Crystal	Symmetry	Case	Method	Remark	Result
CH<sub>3</sub>CH<sub>2</sub>CH<sub>3</sub>_ads → CH<sub>3</sub>CHCH<sub>3</sub>_ads + H_ads on silicon-terminated tetragonal WSi<sub>2</sub>(112)	-	-	harmonic transition-state theory on RPBE//rev-vdW-DF2	-	log10(k<sub>rev</sub>/s⁻¹) at 300 °C, per site at unit coverages -6.6; log10 of the probability of reaction per surface impingement from the gas at 300 °C -18.1
HfCl<sub>4</sub> adsorbate on the (0001) surface of α-quartz SiO<sub>2</sub> with a geminal silanol coverage of 9.7 per nm²	-	molecular adsorption, coverage 0.70 nm⁻²	r²SCAN+rVV10	-	deformation energy of the substrate 0.96 eV; adsorbate preparation energy 1.16 eV; interaction energy of adsorbate and substrate frozen in their adsorbed geometries -3.32 eV; nonlocal dispersion contribution to the adsorption energy -0.45 eV; change in zero-point energy upon adsorption 0.03 eV; top harmonic vibrational wavenumber of the adsorbate 375 cm-1
superlattice of alternating (110) layers of perovskite SrTiO<sub>3</sub> and LaAlO<sub>3</sub>	-	alternating layers 1 and 1 cation planes thick, mechanically free	DFT (LDA)	not checked against measurements	ΔE<sub>f</sub> w.r.t. 0.5 SrTiO<sub>3</sub> + 0.5 LaAlO<sub>3</sub> (both perovskite) 59.7 meV per formula unit
yttrium and titanium co-doped monoclinic Hf<sub>0.5</sub>Zr<sub>0.5</sub>O<sub>2</sub> (P21/c) on 12.5% and 6.25% of cation sites respectively, with 3.12% of O sites vacant for charge compensation	-	no applied stress, one SQS realization with cell contents Hf<sub>13</sub>Zr<sub>13</sub>Y<sub>4</sub>Ti<sub>2</sub>O<sub>62</sub>	r²SCAN+rVV10	-	average clamped static dielectric constant 19.3; lowest eigenvalue of the clamped static dielectric tensor 15.5; intermediate principal static dielectric constant at constant strain 19.9; ε<sub>max</sub>^S (static, largest principal value) 22.4
rocksalt tantalum carbide	Fm-3m	B<sub>C</sub>	DFT-PBEsol	not checked against measurements	formation energy change ΔE<sub>form</sub> for a -1.5% hydrostatic change in cell volume 56 meV; formation energy change ΔE<sub>form</sub> for a +1.5% hydrostatic change in cell volume -56 meV; formation energy relative to the unstrained crystal at -2% biaxial strain in the (001) plane 119 meV; formation energy relative to the unstrained crystal at +2% biaxial strain in the (001) plane -125 meV; formation energy change ΔE<sub>form</sub> (uniaxial stress ∥ [100], -1% strain) 26 meV; formation energy change ΔE<sub>form</sub> (uniaxial stress ∥ [100], +1% strain) -28 meV
surface reaction HCOOH* + O* ⟶ HCOO* + OH* on the Ru(0001) slab	-	-	harmonic transition-state theory on rev-vdW-DF2	this method missed its lab check on barriers	200 °C forward rate constant per site at unit coverages, log10(k/s⁻¹) 9.3; 300 °C forward rate constant per site at unit coverages, log10(k/s⁻¹) 9.9; 400 °C forward rate constant per site at unit coverages, log10(k/s⁻¹) 10.4; log10(k<sub>rev</sub>/s⁻¹) at 300 °C, per site at unit coverages 7.2
gas-phase dissociation Sn(OH)(OiPr) → Sn(OH) + OiPr	-	-	r²SCAN-D4//ωB97X-D3(BJ)	not checked against measurements	bond dissociation energy at 0 K 3.47 eV
Ge-Si bond breaking by H2O in the water-solvated Ge(SiH<sub>3</sub>)<sub>3</sub>-SiH<sub>3</sub> cluster model of SiGe	-	adduct-free direct route in pure H₂O, 3 explicit waters in addition to the reactants	r²SCAN-D4/SMD//B3LYP-D4	this method missed its lab check; ωB97M-V's barriers for Ge and SiGe are far above those from measured etch rates	activation free energy at 25 °C (largest rise from the reactants or any earlier minimum) 215.5 kJ/mol; decadic logarithm of the Eyring–Polanyi rate per bond in s⁻¹ at 25 °C in neat water -25.0
tetragonal (P42/nmc) Hf<sub>0.5</sub>Zr<sub>0.5</sub>O<sub>2</sub> co-doped with Gd on 3.12% and Sc on 3.12% of the cation sites, with compensating vacancies on 1.56% of the O sites	-	no applied stress, one SQS realization with cell contents Hf<sub>15</sub>Zr<sub>15</sub>GdScO<sub>63</sub>	r²SCAN+rVV10	-	crystallographic density 8.181 g/cm^3; effective frequency of the polar lattice vibrations 189 cm-1
gas-phase ion-pair formation e⁻ + WCp(CO)2 → W(CO)2⁺ + Cp⁻ + e⁻	-	-	B2GP-PLYP-D3(BJ)//ωB97X-D3(BJ)	not checked against measurements; a ground state's spin is unsure	thermochemical threshold E<sub>th</sub>(0 K) 10.59 eV
elementary step Al(C<sub>2</sub>H<sub>5</sub>)Cl* → AlCl* + C<sub>2</sub>H<sub>5</sub>* on Al-terminated γ-phase TiAl(110)	-	-	optB88-vdW//rev-vdW-DF2	the same calculation in rev-vdW-DF2 missed its lab check	forward activation barrier from the adsorbed reactant 0.38 eV
a-In–Ga–Zn–O with cation ratio In:Ga:Zn = 5:1:3	-	O atom (bonded to 3 In and 1 Zn at 1.98 to 2.39 Å), defect-free, melt-quenched sample 2	DFT-r2SCAN	such values missed their lab check; a learned potential made the glass	¹⁷O quadrupolar coupling constant C_Q 2.97 MHz; asymmetry parameter η of the electric field gradient tensor 0.81
reaction 3 Rh(CH2CHCH2)(CO)2(g) + 4/3 Si3H8(g) → Rh3Si4(s) + 3 CH3CHCH2(g) + 6 CO(g) + 23/6 H2(g)	-	-	RPBE//rev-vdW-DF2	this method missed its lab check, putting depositions too far uphill	ΔE<sub>rxn</sub> (electronic) -2.83 eV; reaction Gibbs energy at 200 °C with all gaseous species at partial pressures of 1 bar -7.93 eV; reaction Gibbs energy at 300 °C with all gaseous species at partial pressures of 1 bar -8.94 eV; reaction Gibbs energy at 400 °C with all gaseous species at partial pressures of 1 bar -9.93 eV
GaOF → GaO + F (gas phase)	-	-	B2GP-PLYP-D3(BJ)//ωB97X-D3(BJ)	not checked against measurements	bond dissociation energy at 0 K 4.88 eV
amorphous-phase HfO<sub>2</sub>, θ(F) = 6.7 nm⁻²	-	reaction Hf(acac)2* + 2 F* → Hf vacancy + HfF2(acac)2(g) at a top Hf atom (originally bonded to 5 F and 1 O), A = 1.19 nm² per surface cell	rev-vdW-DF2//r²SCAN+rVV10	not checked against measurements; a state may be metastable; crowded by its periodic images; one patch of a glass that a learned potential made; the surface is metastable, as it has a lower form	energy required for desorption of the etch product 3.34 eV
W (110), bare	-	reaction [S]* + HfCp2Cl2 → Cl* + [S]Hf(C5H5)2Cl* (HfCp2Cl2 = dichlorobis(cyclopentadienyl)hafnium) at a full inhibitor layer of butanethiol (bound by BuSH → C4H9* + S* + ½ H2; 2.7 per nm²), slab cell with a surface area of 1.48 nm²	rev-vdW-DF2//r²SCAN+rVV10	not checked against measurements; from a constrained structure, not a true saddle	ΔE‡ relative to the separated reactants 0.45 eV; energy barrier with respect to the adsorbed state 1.24 eV
TaP (tantalum phosphide)	I4<sub>1</sub>md	unsupported (100) film with a thickness of 0.66 nm, made, number of atomic layers N = 4	PBEsol on rescaled r²SCAN geometries	not checked against measurements	excess energy with respect to bulk at 0 K 0.874 eV atom⁻¹; excess energy normalized by the nominal surface area at 0 K 2.99 J/m2
amorphous TiO<sub>2</sub> with 4.1 OH per 100 Å² of surface	-	reaction O-H* + Hf(NMe2)4 → O-Hf(NMe2)3* + HNMe2 (Hf(NMe2)4 = tetrakis(dimethylamido)hafnium) at a full inhibitor layer of trimethoxy(propyl)silane (bound by Si(nPr)(OMe)3 + H* → SiC5H13O2* + CH4O; 2.0 per nm²), slab cell with a surface area of 1.46 nm²	r²SCAN+rVV10	not checked against measurements; one patch of a glass that a learned potential made; other bonds change too	reaction energy to the adsorbed products, relative to the separated reactants -1.65 eV; energy of the separated products relative to the separated reactants -0.86 eV
gaseous IrH2F2⁺	-	triplet, rearranged, cation of: difluorodihydridoiridium	ωB97X-D3(BJ)	-	minimum Hirshfeld spin population on any H atom -0.01; highest H Hirshfeld spin population 0.00; minimum Hirshfeld spin population on any F atom 0.03; highest F Hirshfeld spin population 0.21
amorphous InGaZnO<sub>4</sub> with 6.9×10¹⁴ OH/cm²	-	reaction O-Hf(NMe2)3* + H2O → O-Hf(NMe2)2(OH)* + HNMe2 (co-reactant's ligand exchange; following O-H* + Hf(NMe2)4 → O-Hf(NMe2)3* + HNMe2; the grafted Hf is bonded to one O and one OH of the surface), lateral cell area of 1.16 nm²	HSE06-D3(BJ)//r²SCAN+rVV10	r2SCAN+rVV10 missed its lab check on barriers; a barrierless path may exist; a higher saddle may lie on the way; one patch of a glass that a learned potential made; other bonds change too; the saddle covers only a later part of the step	activation barrier relative to the start of the reaction pathway 0.04 eV; ΔE<sub>TS</sub> with reactants at infinite separation as reference -0.91 eV; activation energy of the reverse reaction starting from the adsorbed products 0.76 eV; energetic span of the reaction path, desorption included (largest rise from any state to a later one) 0.78 eV
a-In–Ga–Zn–O with cation ratio In:Ga:Zn = 4:1:1	-	O atom (bonded to 1 In, 1 Ga and 2 Zn; to 1 In, 1 Ga and 1 Zn without the defect; 3.55 Å from the defect) at an O vacancy holding one H (charge -1; as H on metal; the missing O was bonded to 2 In and 1 Ga; nearest metals In at 1.7 Å, In at 1.8 Å, In at 2.1 Å, In at 3.0 Å and In at 3.6 Å)	HSE06 on r²SCAN geometries	such values missed their lab check; a learned potential made the glass; it may ionize in a larger cell; metals trap two of the electrons, and in HSE06 such forms are almost never as stable as charge +1	¹⁷O quadrupolar coupling constant C_Q 2.69 MHz
bond scission of adsorbed CHCO that gives CHC* and O* on iridium (211)	-	-	harmonic transition-state theory on optB88-vdW//rev-vdW-DF2	the same calculation in rev-vdW-DF2 missed its lab check on barriers	log10 k<sub>fwd</sub> (s⁻¹) at 200 °C -3.7; log10 k<sub>fwd</sub> (s⁻¹) at 300 °C -0.8; log10 k<sub>fwd</sub> (s⁻¹) at 400 °C 1.3; log10(k<sub>rev</sub>/s⁻¹) at 300 °C, per site at unit coverages -6.1
vertical heterostructure of one MoSe<sub>2</sub> monolayer on one polar α-In<sub>2</sub>Se<sub>3</sub>-type Ga<sub>2</sub>Se<sub>3</sub> monolayer	-	√3×√3 polar layer rotated 30° and strained to the 2×2 MoSe<sub>2</sub> lattice, octahedrally coordinated side toward the overlayer, polarization away from it	rev-vdW-DF2	not checked against measurements	interlayer binding energy E<sub>b</sub> 16.68 meV/Å^2; interlayer gap Δz between the interfacial atomic planes 3.390 Å; electrostatic potential step ΔV (upper minus lower vacuum) -1.038 V
uncovered (111) face of CoSi<sub>2</sub> with a terminal silicon–cobalt–silicon trilayer	-	surface Si atom (bonded to 3 Co and 3 Si, and to N of the adsorbate; 0.1 Å below the adsorbate-free surface's top heavy atom) beside intact adsorbed pyridine, 0.91 nm⁻² coverage	r²SCAN+rVV10	-	shortest Si–Co bond length 2.27 Å; longest Si–Co bond 2.29 Å; Si-Si bond length (min) 2.58 Å; d<sub>max</sub>(Si–Si) 2.59 Å; bond length between surface Si and adsorbate N 1.92 Å
gas-phase ion-pair formation e⁻ + Ni(OMe) → Ni⁺ + OCH3⁻ + e⁻	-	-	r²SCAN-D4//ωB97X-D3(BJ)	not checked against measurements; the double hybrid and the other functionals disagree	thermochemical threshold E<sub>th</sub>(0 K) 9.66 eV
CH<sub>2</sub>OH(ads) → CH<sub>2</sub>(ads) + OH(ads) on PtSi(011) with Si termination, axes b < a < c	-	-	harmonic transition-state theory on optB88-vdW//rev-vdW-DF2	the same calculation in rev-vdW-DF2 missed its lab check on barriers	log10 k<sub>fwd</sub> (s⁻¹) at 200 °C 6.3; log10 k<sub>fwd</sub> (s⁻¹) at 300 °C 7.4; log10 k<sub>fwd</sub> (s⁻¹) at 400 °C 8.1; log10(k<sub>rev</sub>/s⁻¹) at 300 °C, per site at unit coverages -2.2
amorphous In-Ga-Zn oxide (In:Ga:Zn = 1:1:4)	-	O atom (bonded to 2 In and 2 Zn at 2.01 to 2.18 Å), defect-free, quenched sample 2	LAK on r²SCAN geometries	such values missed their lab check; a learned potential made the glass	¹⁷O quadrupolar coupling constant C_Q -2.80 MHz
aqueous conversion of [In(C2H8N2)(H2O)4]³⁺ (octahedral, singlet, ligand bound by 2 amine N) to [In(C2H9N2)(OH)(H2O)4]³⁺ (octahedral, singlet, ligand bound by 1 amine N, protonated at amine N)	-	balanced by liquid water; ligand, in any protonation state: ethylenediamine	LC-ωPBE-D3(BJ)/SMD//B3LYP-D4 with no outer waters	not checked against measurements	standard Gibbs energy change (ΔG°, 25 °C) 17.3 kJ/mol
bare Cu(111)	-	tetrakis(dimethylamido)hafnium adsorbed on a full inhibitor layer of 2,2,6,6-tetramethyl-3,5-heptanedione (enol) (bound by Hthd → C11H19O2* + ½ H2; 1.3 per nm²), 1.48 nm² cell	transition-state theory on r²SCAN+rVV10	not checked against measurements; the inhibitors move aside, over an unknown barrier; with estimated vibrations	Arrhenius desorption activation energy of the intact molecule at 250 °C 0.91 eV; log10 of the prefactor of molecular desorption in s⁻¹ at 250 °C 19.1; log10 of the first-order rate constant for molecular desorption in s⁻¹ at 150 °C 8.3; log10 of the first-order rate constant for molecular desorption in s⁻¹ at 250 °C 10.3; log10 of the first-order rate constant for molecular desorption in s⁻¹ at 350 °C 11.7
diamond cubic Si	Fd-3m	vacancy of Si next to a vacancy of Si, charge +1, spin 1/2, about C2h symmetry, nucleus: Si with 4 Si at 2.35 to 2.38 Å, 3.81 Å from the atom with the most spin, mean of 4 alike	DD-PBE0 on HSE06 geometries	the ground state is unsure; not the lowest state that a search found; the isotropic part lacks core polarization	isotropic hyperfine interaction with the ²⁹Si nucleus -13.6 MHz; b(²⁹Si) (A∥ = a + 2b) -1.65 MHz
gas-phase reaction Al(N(CH3)2)2Br → Al(N(CH3)2)2 + Br	-	-	a collision-limit estimate on PBE0-D3(BJ) with Lindemann falloff	not checked against measurements	common logarithm of an upper bound to k in s⁻¹ at 300 °C, N<sub>2</sub> bath gas at 100 Pa -22.2
the gas-phase dissociation SiHF3 → SiF3 + H	-	-	CCSD(T)//ωB97X-D3(BJ)	not checked against measurements	bond dissociation energy at 0 K 4.29 eV